First-principles data

(010) ordered NbAs0.5P0.5 surface (Imm2), t_film = 5.1 Å | rMS-RPBEl | work function 4.37 eV
ZrTiMoCu (F-43m), Ta substituting for Ti, 1 in 8 | MACE-MPA-0 (machine-learned potential) | ΔE_sub 0.24 eV